PBEsol predicts that a neutral magnesium vacancy (next to 3 Rh) in intermetallic Ba4Mg2RhCu (space group P-6m2) (32 atoms/cell) has a density of states within about 0.4 eV of the Fermi level of 0.826 states/eV per atom.
optPBE-vdW predicts that AuSnSb (gold tin antimonide) (space group Pbca) has a density of states within about 0.4 eV of the Fermi level of 0.313 states/eV per atom.
LDA predicts that intermetallic Hf6HgBiPb (space group P-6) has a density of states within about 0.4 eV of the Fermi level of 0.679 states/eV per atom.
HSE06 predicts that a neutral hydrogen interstitial in HfWRuC (hafnium tungsten ruthenium carbide) (space group P-6m2) (32 atoms/cell) has a density of states within about 0.4 eV of the Fermi level of 0.375 states/eV per atom.
r2SCAN predicts that indium replacing hafnium (13-fold site) in Hf5Te4 (hafnium telluride) (space group I4/m) (1 of 15 replaced) has a substitution energy of 1.76 eV.
HSE06 gives the (11-20) surface of MgCdSeTe (space group R3m) (11.0 Å film) an ionization energy of 5.99 eV.
PBEsol predicts that a neutral cobalt vacancy (site 2 of 3) in RuCo7Si8 (ruthenium cobalt silicide) (space group R3) (supercell size: 32 atoms, reference: pure elements) has a defect formation energy of 1.56 eV.
HSE06 gives a neutral oxygen interstitial in intermetallic PtNi2Cu3 (space group Cm) (36 atoms/cell) a density of states within about 0.4 eV of the Fermi level of 0.433 states/eV per atom.
MS1 predicts that an atomically thin sheet of GeTe (space group R-3m) (2L) has an ionization energy of 4.18 eV.
LDA gives strontium replacing bismuth in Bi2O2Te (space group I4/mmm) (1 of 10 replaced) a theoretical widest gap near the Fermi level of 0.209 eV and a theoretical gap between filled and empty levels of 0.000 eV.
HSE12s gives Ti2FeRh2CuAl2 (space group P-4m2) a density of states within about 0.4 eV of the Fermi level of 0.270 states/eV per atom.
PBEsol predicts that half-Heusler MnRhSb(1 1 0) surface (4.2 Å slab) has a net moment of 1.31 μB/atom.
HSE06 gives Rb2In2As2O(0 1 0) surface (space group C2/m) (8.6 Å slab) a theoretical smallest direct gap of 1.417 eV.
OFR2 gives Pb6S5Te (space group C2/m) (remark: doubtful) a hole mass (harmonic mean over directions) of 0.149 m_e.
HSE06 predicts that A-type Ho2O3(0001) surface (11.5 Å slab) (remark: not the ground state) has a net moment of 1.60 μB/atom.
LDA gives cubic perovskite BaMoO3 a density of states within about 0.4 eV of the Fermi level of 0.380 states/eV per atom.
r2SCAN+rVV10 gives Sc3FeGa3Sn2 (space group P-62m) a volume of 18.9 Å³/atom.
HSE06 gives RaAlO6I (space group P312) a theoretical widest gap near the Fermi level of 4.519 eV and a theoretical gap between filled and empty levels of 4.519 eV.
HSEsol+SOC predicts that AgVF6 (silver vanadium fluoride) (space group C2/m) (remark: doubtful) has a mean electron mass of 3.65 m_e.
mBEEF gives a neutral Cs vacancy in CsGaSe2 (space group C2/c) (32-atom cell) (remark: doubtful) a net spin moment of the cell of 0.497 μB and a largest spin moment on one atom of 0.056 μB.
HSE06 gives W2Mo2STe7 (space group Cm) a theoretical band gap of 0.96 eV.
vdW-DF3-opt1 predicts that a neutral Zn-on-Sc antisite (8-fold site) in Sc4Zn3Al (space group R-3m) (32-atom cell) has a density of states within about 0.4 eV of the Fermi level of 0.763 states/eV per atom.
PBEsol gives BaEu2NiO5 (space group Immm) a density of states within about 0.4 eV of the Fermi level of 1.573 states/eV per atom, a spin polarisation near the Fermi level of 91.13 % and a largest spin moment on one atom of 6.216 μB.
SevenNet-l3i5 (machine-learned potential) predicts that neutral interstitial copper in K2CuP (potassium copper phosphide) (space group Cmcm) (supercell size: 32 atoms, reference: pure elements) has a defect formation energy of 1.54 eV.